At the rigid-ion Morse (force field) level, cubic calcium zirconium oxide (No. 221) (remark: without LO-TO splitting) shows a top optical phonon of 926 cm-1.